PET-OMAD-S+D3(BJ) (machine-learned potential) predicts that Sb2Te2SeS in P-1 (remark: doubtful) has an E_mix (ref. SbTeSe and SbTeS, both C2/m) of 4.334 meV/atom.